SCAN run on zinc-blende CdTe [F-43m] finished: conduction-band effective mass = 0.08 m₀; vs experiment: electron mass = 0.11 m_e (zincblende, 300 K)
optB86b-vdW run on trigonal BeCdSSe [P3m1], -0.75% biaxial strain in the (0001) plane finished: conduction-band effective mass = 0.15 m₀
DFT (PBEsol) run on zinc telluride (ZnTe) finished: conduction-band effective mass = 0.08 m₀; vs experiment: electron mass = 0.122 m_e (cubic)
RPBE run on wurtzite carborundum finished: conduction-band effective mass = 0.37 m₀; vs experiment: SiC (phase not stated): electron mass = 0.6 m_e (mean value)
GLLB-SC run on rock-salt BaS [Fm-3m], +2% biaxial strain in the (001) plane, other dimensions held (remark: doubtful) finished: conduction-band effective mass = 0.47 m₀
DFT (PBEsol) run on CaC2-I [I4/mmm] finished: conduction-band effective mass = 0.43 m₀
DFT (LDA) run on Nowotny–Juza lithium zinc arsenide finished: conduction-band effective mass = 0.06 m₀
DFT (r2SCAN) run on K2PtBr4 [P4/mmm], +2% biaxial strain in the (001) plane, other dimensions held finished: conduction-band effective mass = 0.78 m₀
PBEsol+D3 run on zinc-blende ZnS [F-43m], at 9 GPa finished: conduction-band effective mass = 0.18 m₀; vs experiment: ZnS (cubic, F-43m) at ambient pressure: electron mass = 0.34 m_e
DFT (r2SCAN) run on tetragonal InBN2 [P-4m2] finished: conduction-band effective mass = 0.19 m₀
DFT (r2SCAN) run on tetragonal InAl2N3 [I-4m2] finished: conduction-band effective mass = 0.23 m₀
mBJ run on β-sodium azide, at 10 GPa finished: conduction-band effective mass = 1.54 m₀
DFT (PBEsol) run on cubic boron monoarsenide, -2.4% biaxial strain in the (001) plane finished: conduction-band effective mass = 0.29 m₀
TPSS run on tetragonal AlBN2 [P-4m2], +1.5% shear strain between [001] and [100] finished: conduction-band effective mass = 0.41 m₀
DFT (PBE) run on trigonal GaBNP [P3m1] finished: conduction-band effective mass = 0.22 m₀
RPBE run on stishovite (silicon(IV) oxide) finished: conduction-band effective mass = 0.49 m₀; vs experiment: SiO2 (amorphous): electron mass = 0.5 m_e (film, tunnelling effective mass, thermally grown thin oxide, Fowler-Nordheim tunnelling)
DFT (PBEsol) run on Li2ZrN2 [P-3m1], -0.8% biaxial strain in the (0001) plane finished: conduction-band effective mass = 0.67 m₀
mBJ run on zinc monoselenide (ZnSe) finished: conduction-band effective mass = 0.19 m₀; vs experiment: electron mass = 0.17 m_e (zincblende, 300 K, density-of-states)
GFN1-xTB (tight binding) run on orthorhombic B3P2N [Imm2] finished: conduction-band effective mass = 1.14 m₀
LDA+SOC run on zinc-blende boron monophosphide [F-43m] finished: conduction-band effective mass = 0.31 m₀; vs experiment: electron mass = 0.67 m_e (zincblende, 300 K)
DFT (PBE) run on zinc-blende cadmium monosulfide [F-43m], -0.75% biaxial strain in the (111) plane finished: conduction-band effective mass = 0.12 m₀; vs experiment: unstrained CdS (wurtzite, zincblende): electron mass = 0.21 m_e (300 K)
DFT (PBE) run on wurtzite AlN [P63mc] finished: conduction-band effective mass = 0.42 m₀
DFT (PBE) run on rutile SnO2 [P42/mnm] finished: conduction-band effective mass = 0.19 m₀; vs experiment: electron mass = 0.24 m_e (rutile)
rSCAN run on trigonal YScN2 [P3m1] finished: conduction-band effective mass = 0.66 m₀